Within r2SCAN meta-GGA, a (110)-oriented ZrCu surface in Cm, monoclinic (top layer Cu, then Zr and Zr) is found to have a workfunction of 4.09 eV.